Computed values

- Mo(110)–monoclinic HfO2(010)–Mo(110) junction with O added at an areal density of 5.6 nm⁻², O atom (bonded to 4 Hf at 2.12 to 2.21 Å; 2.6 Å from the defect's centre; 4.2 Å into the monoclinic HfO2(010) from the electrode's outer plane) at N on O's site (4.5 Å into the monoclinic HfO2(010) from the electrode's outer plane) in a stack: r2SCAN ΔSCF (remark: atoms' shifts narrowly missed their lab check; one small model of the interface) core-level O 1s binding-energy shift (relative to the same atom without the defect) -0.22 eV
- bare Rh(111) slab, surface Rh atom (bonded to 9 Rh, and to C of the adsorbate; 0.1 Å above the adsorbate-free surface's top heavy atom; one of 2 alike) beside the adsorbed product of the step Ni(CO)4 → Ni(CO)3* + CO*, coverage 1.01 × 10¹⁴ cm⁻²: RPBE ΔSCF on r2SCAN+rVV10 geometries (remark: its lab check passed, but had no case like this; the product may have lower forms) core-level Rh 3d5/2 binding energy (from the Fermi level, calibrated to one measured line) 306.91 eV, core-level Rh 3d5/2 binding-energy shift (relative to the substrate's own line) -0.31 eV
- adsorbate-free Nb(110) surface, ordered monolayer of the carboxylic acid C11H5F17O2 (R-COOH → RCOO* + ½ H2, R = 1H,1H,2H,2H-perfluorodecyl), 3.26 molecules/nm², 1 per cell: rev-vdW-DF2 (remark: this kind of calculation missed its lab check; a carboxylate has bent over, and binds through its carbon too) monolayer thickness (from the uncoated surface's top atom to the molecules', not counting H) 13.6 Å
- HfSSe-GaSe heterobilayer in AbbA BcA stacking with HfSSe uppermost, its Se atoms at the interface, Hf in the middle and S outermost, sites labeled bottom to top, uppercase for anions and lowercase for cations, strained to the same lattice parameter: HSE06 on r2SCAN+rVV10 geometries (remark: not checked against measurements) calculated band gap 1.4 eV
- 6-fold site of α-AlF3(01-12), reaction Al(C2H5)2* + F* → Al vacancy + AlF(C2H5)2(g) at a top Al atom (originally bonded to 6 F), 1.92 nm² slab cell: RPBE//r2SCAN+rVV10 (remark: not checked against measurements; a state may be metastable) desorption energy of the etch product 1.32 eV
- one N atom on a free-standing h-BN monolayer with a single-hexagon pore (six atoms removed), each of the 6 pore-edge atoms saturated by one H: r2SCAN+rVV10 (remark: the atom probably desorbs more easily than it passes; assumes that the spin changes freely; changing places with one of the sheet's atoms may be far easier) zero-point correction to the barrier to pass through the sheet from where it lands -0.07 eV
- rutile germanium dioxide, arsenic substitutional on germanium, charge 0, spin 1/2, about D2h symmetry, nucleus: Ge with 6 O at 1.86 to 1.91 Å, 3.45 Å from the atom with the most spin, mean of 4 alike: DFT-HSE06 (remark: this charge is never the stable one) quadrupole coupling eQVzz/h of ⁷³Ge 19.0 MHz, field-gradient asymmetry η 0.64, net spin on the atom (in its Voronoi cell) 0.005 electrons, net s spin on the atom (in its PAW sphere) 0.005 electrons, net p spin on the atom (in its PAW sphere) 0.001 electrons, net d spin on the atom (in its PAW sphere) 0.001 electrons
- bare GaSb(110) surface, recoil ejection of Ga from the surface, single trajectory, Ga bonded to 3 Sb atoms of the slab and 0.77 Å lower than the highest atom, given 5.505 eV of kinetic energy along the outward normal, 1.58 nm² supercell, T = 0 K: r2SCAN molecular dynamics force pulling the Ga back (at 14.65 fs) 1.79 eV/Å, force pulling the Ga back (at 27.32 fs) 2.01 eV/Å, force pulling the Ga back (at 44.29 fs) 0.80 eV/Å, force pulling the Ga back (at 62.57 fs) 0.52 eV/Å, force pulling the Ga back (at 78.45 fs) 0.73 eV/Å, force pulling the Ga back (at 98.88 fs) 0.98 eV/Å
- AlF2(H2O)-NHAl(OH)2(H2O) cluster model of AlN at the second transition state of Al–N cleavage by HF(aq) with H3O⁺(aq), 3 further explicit waters, etchant at 1 mol/L, its parts already together, a path on which the metal first binds the new group; at this point: Al-N breaks: ωB97M-V/SMD//B3LYP-D4 Al-N Wiberg bond order (bond to the leaving group) 0.07, intrinsic atomic orbital charge on the central Al 1.63 e, intrinsic atomic orbital charge on the leaving N -1.09 e
- gallium nitride, complex of a lithium substitutional on gallium and a germanium substitutional on gallium, total spin moment of 2 μB in the +1 charge state and 1 μB in the 0 charge state: DFT-HSE06 (remark: the carrier changes its orbital on the way; from an extrapolated curve; such barriers missed their lab check, and real ones can be far lower) classical capture barrier from the configuration-coordinate curves (electron capture at charge +1) 1.80 eV, Marcus capture barrier (electron capture at charge +1) 2.17 eV, classical capture barrier from the configuration-coordinate curves (hole capture at charge 0) 0.06 eV, Marcus capture barrier (hole capture at charge 0) 0.06 eV
- tetragonal hafnium oxide, iridium substitutional on hafnium: DFT-HSE06 (remark: spin-orbit coupling matters here, and is left out; less sure for a partly filled d or f shell; an unsure finite-size correction; the host's gap may be too narrow) transition level above valence band (+7/+6) 0.65 eV, transition level below conduction band (+7/+6) 5.69 eV
- AlTa2C (P6_3/mmc, no. 194), interstitial nitrogen, lowest-energy site, N coordinated by 3 Al and 2 Ta, relative to gas-phase N2: RPBE on rescaled r2SCAN geometries (remark: not checked against measurements) solution energy (without zero-point energy) -0.94 eV, solution energy (with zero-point energy from r2SCAN) -0.90 eV
- second transition state in the aqueous cleavage of the Si-O bond of Si(CH3)F2-OSiH3 (a cluster model of a low-k organosilicate) by water (helped by H3PO4), 3 further explicit waters, etchant at 1 mol/L, associative path; at this point: H transfer: ωB97M-V/SMD//B3LYP-D4 Si-O Wiberg bond order (bond to the leaving group) 0.48, intrinsic atomic orbital charge on the central Si 1.87 e, intrinsic atomic orbital charge on the leaving O -0.99 e
- (Sr, Ti)-codoped w-AlN with Sr on 8.33% and Ti on 8.33% of cation sites, stress-free, one Al40Sr4Ti4N48 SQS, homogeneous ferroelectric reversal along the path through the layered-hexagonal nonpolar reference: DFT-r2SCAN (remark: not checked against measurements) switching barrier 273.2 meV per formula unit, energy of the reversed state relative to the start, with the dopants left in place 21.4 meV per formula unit, spontaneous polarization (half the charge switched along c) 126.6 μC/cm²
- the reaction Ru(C2H5)Cp(CO)2* → Ru(C2H5)(CO)2* + (Cp)* on Ru(10-15) precovered with 8.9 O per nm², 1.69 nm² cell: RPBE//rev-vdW-DF2 (remark: the layer has a lower arrangement that the search missed; the layer rearranges into a higher form than its reference, and a lower one may exist; the search may have missed a lower arrangement of the layer; DFT didn't follow the whole path; it binds differently on the clean surface; the clean surface's value is doubtful) energy of the transition state less that on the clean surface, both relative to the gas 2.99 eV
- interstitial O near the interface of Al2O3 on GaN(0001), 0.0 Å into the GaN from interface 2, the N face, (000-1), of GaN against Al2O3, bonded to 3 Ga at charge +2, bonded to 3 Al at charge -2: DFT-r2SCAN (remark: one site in one model; includes a wider rearrangement of the stack; the defect moves or rebonds away from this site; its depth differs with its charge; the same calculation in HSE06 missed its lab check) transition level above valence band of GaN (+2/0) 0.83 eV
- rutile titanium dioxide (P4_2/mnm, no. 136), complex of an oxygen-site vacancy and a gallium substitutional on titanium, charge +2, spin 1/2, about C1 symmetry, nucleus: Ti with 6 O at 1.87 to 2.14 Å, 2.14 Å from the atom with the most spin: DFT-HSE06 net p spin on the atom (in its PAW sphere) -0.003 electrons, net d spin on the atom (in its PAW sphere) -0.018 electrons
- formation of SiH2ISiHClI from SiH2I2 and SiHCl via gas-phase insertion: CCSD(T)//ωB97X-D3(BJ) (remark: the same calculation in ωB97M-V missed its lab check on activation energies; its basis overbinds saddles with such heavy atoms, so the barrier is probably too low) activation enthalpy at 298 K (from separated reactants, singlet path) -11.8 kJ/mol
- OH⁻-induced splitting of the Sn–O bond in a water-solvated tin silicate cluster (SnF3-OSi(OH)3), 3 additional explicit water molecules, 1 M etchant, hydrolysis: ωB97M-V/SMD//B3LYP-D4 (remark: this method missed its lab check; the change with temperature is unreliable; the metal has fewer neighbors than in many solids, so may react far more easily than its film; the metal may hold too few waters; ωB97M-V's barriers on metals are below measured ones; forms with a further bridge, which can be much lower, were left out) Gibbs energy barrier at 80 °C (largest rise from the reactants or any minimum reached first) 53.4 kJ/mol, log10 of the Eyring rate per bond in s⁻¹ (80 °C, 1 mol/L of etchant) 5.0
- H3PO4-induced W–N bond rupture in the oxidized tungsten nitride surface model WO2(OH)-NHWO2OH under aqueous conditions, 1 M etchant, 3 more waters treated explicitly, bond from the metal to the incoming group forms first: ωB97M-V/C-PCM//B3LYP-D4 (remark: this method missed its lab check; the change with temperature is unreliable; the vibrations don't confirm a saddle; the metal has fewer neighbors than in many solids, so may react far more easily than its film; the metal may hold too few waters; ωB97M-V's barriers on metals are below measured ones; forms with a further bridge, which can be much lower, were left out) log10 of the Eyring rate per bond in s⁻¹ (80 °C, 1 mol/L of etchant) 7.4, log10 of the Eyring rate per bond in s⁻¹ (160 °C, 1 mol/L of etchant) 8.7
- ordered In0.5Al0.5P (P-4m2, no. 115), lithium substitutional on aluminum: DD-RSH-CAM zero phonon line (electron capture at charge -1) 1.79 eV, relaxation energy (electron capture at charge -1) 0.30 eV, mean phonon energy (electron capture at charge -1) 34 meV, lower bound on the Huang Rhys factor (electron capture at charge -1) 8.6, classical barrier to nonradiative capture (electron capture at charge -1) 1.89 eV, emission peak if radiative (electron capture at charge -1) 1.50 eV
- α-quartz SiO2(0001) with 9.7 geminal silanol groups/nm², dosed with 5.6 HF/nm², one impact of a neutral 50 eV Ar atom, incidence along the normal, b = 0.63 Å to O at height 3.1 Å above the top and b = 0.63 Å to H at height 2.6 Å above the top, aimed 0.1 Å from the highest Si atom, slab at 0 K: r2SCAN+rVV10 on r2SCAN geometries (remark: not checked against measurements; a longer run might end differently; one trajectory, not a mean) lasting energy change (of the relaxed slab and whatever left it, at rest, over the untouched slab and the free projectile) 2.30 eV
- antipolar orthorhombic (Pbca) HfO2 with Y on 6.25% of the cation sites and compensating vacancies on 1.56% of the O sites, clamped to the polar phase's (001) plane at -3% biaxial strain, in its own lowest orientation, one quasi-random Hf30Y2O63 cell: DFT-r2SCAN (remark: not checked against measurements) calculated band gap (counting any defect levels) 4.4 eV
- amorphous InGaZnO4 with 6.9 OH per nm², band of the Ga-O stretch of O bonded to Ga and Si (mixed with the Si-O stretch of O bonded to Ga and Si; 2 modes per cell) at the reacting site after the step O-H* + O-SiH2(NEt2)* → (O)2SiH2* + HNEt2 (earlier: SiH2(NEt2)2 binds at O-H and loses NEt2 as HNEt2), 1.2 nm² cell: r2SCAN+rVV10 (remark: not checked against measurements; one small patch, and a learned potential made the glass; the product may have lower forms) infrared intensity (per cell, field normal to the surface) 12 km/mol
- bare Ge(100) slab with p(2×2) dimer buckling, C atom (in C6H18HfN3; bonded to 3 H and N; C-N 1.45 Å; one of 2 alike) of the adsorbed product of the step Hf(NMe2)3* → Hf(NMe2)2* + NMe2* (earlier: Hf(NMe2)4 dissociates at its bond to NMe2), coverage 0.78 × 10¹⁴ cm⁻²: HSE06 ΔSCF on r2SCAN+rVV10 geometries (remark: not checked against measurements; the product may have lower forms) core-level C 1s binding-energy shift (relative to C bonded to 3 H and N in gaseous Hf(NMe2)4, a mean over 8 such atoms) -0.50 eV
- polar Pca2_1 Hf0.5Zr0.5O2(001) slab between the (110) faces of two tungsten electrodes shorted together, 8 cation planes thick, ordered alloy, bcc W strained to fit the film, abrupt single-domain model, polarization counted from cubic fluorite, with Hf in place of all the outermost cations at its top interface: r2SCAN+rVV10 (remark: not checked against measurements) difference between the polarities in the two interfaces' mean electron barrier (polarized up minus down) -0.02 eV, energy difference between the polarities (polarized up minus down) 0.02 J/m², voltage on the top electrode that makes both polarities equally stable (to first order) -0.01 V
- β-Si3N4(0001) slab with 6.0 NH2 and 6.0 NH surface sites per nm², reaction N-Ti(NMe2)3* + N2H4 → N-Ti(NMe2)2(NHNH2)* + HNMe2 (co-reactant's ligand exchange; following N-H* + Ti(NMe2)4 → N-Ti(NMe2)3* + HNMe2; the grafted Ti is bonded to one NH of the surface), A_cell = 1.50 nm²: r2SCAN+rVV10 zero-point correction to the activation barrier (from the adsorbed state) -0.16 eV, zero-point correction to the transition-state energy (relative to the separated reactants) -0.08 eV, zero-point correction to the adsorption energy before reaction 0.08 eV, zero-point correction to the reaction energy (from the separated reactants to the separated products) -0.03 eV
- CH3CH2OH on Pt(111): rev-vdW-DF2 (remark: this method missed its lab check on binding energies) harmonic free energy of adsorption at 10 Pa (200 °C) 0.52 eV, harmonic free energy of adsorption at 10 Pa (300 °C) 0.76 eV, harmonic free energy of adsorption at 10 Pa (400 °C) 1.00 eV
- Si(100)-(2×1), with one H on each dimer atom, band of the Hf-O stretch of O bonded to C and Hf (one mode per cell) at the reacting site after the step Si-H* + Hf(MeCp)2Me(OMe) → Si-Hf(MeCp)2(OMe)* + CH4, 1.2 nm² cell: DFT-PBEsol (remark: not checked against measurements; the product may have lower forms; rough, from few k-points) infrared intensity (per cell, summed over both in-plane directions) 54 km/mol
- β-gallium oxide (C2/m, no. 12), complex of an iron substitutional on gallium and an aluminum substitutional on gallium, charge state 0, total spin 5/2, Ga sites with CN = 6 (avg. Ga–O 2.00 Å) and CN = 6 (avg. 2.00 Å), point group ≈ C1: r2SCAN on HSE06 geometries net spin on all the Al atoms 0.00 electrons, net spin on all the Fe atoms 4.20 electrons, net spin on all the Ga atoms 0.04 electrons, net spin on all the O atoms 0.76 electrons
- tetragonal rutile tin dioxide, complex of a zinc substitutional on tin and an antimony substitutional on tin, charge 0, spin 1/2, about Cs symmetry, nucleus: O with 2 Sn at 2.13 to 2.16 Å and 1 Zn at 2.27 Å, with the most spin: DFT-HSE06 principal ¹⁷O hyperfine value (smallest in size) 81.0 MHz, principal ¹⁷O hyperfine value (middle in size) 83.3 MHz, principal ¹⁷O hyperfine value (largest in size) -318 MHz, core-polarization part of the isotropic ¹⁷O hyperfine coupling 115 MHz
- near-interface V_P-H defect in an Al2O3/In-terminated InP(001) stack, 2.0 Å into the InP from interface 1, its upper cation-terminated (001) face against Al2O3: DFT-HSE06 (remark: one site in one model; includes a wider rearrangement of the stack; not checked against measurements) binding energy (positive if bound) relative to a free H atom (charge +1 before and after) 1.29 eV, binding energy (positive if bound) relative to a free H atom (charge 0 before and after) 2.45 eV, binding energy (positive if bound) relative to a free H atom (Fermi level at the CBM of InP) 2.39 eV